Calculations on the surface reaction POF<sub>3</sub>_ads → PF<sub>3</sub>_ads + O_ads on single-crystal Pt(111) with harmonic transition-state theory on r2SCAN+rVV10//rev-vdW-DF2 (remark: the same calculation in rev-vdW-DF2 missed its lab check on barriers; the barrier may be too low, as DFT didn't follow the whole path) yield a log10(k<sub>1</sub>/s⁻¹), forward step, T = 200 °C of 5.3, a log10(k<sub>1</sub>/s⁻¹), forward step, T = 300 °C of 6.3, a log10(k<sub>1</sub>/s⁻¹), forward step, T = 400 °C of 7.0, a log10 of the reverse rate constant in s⁻¹ at 300 °C, per site at unit coverages of 5.6 and a log10 of the reaction probability per gas-surface collision at 300 °C of -5.3.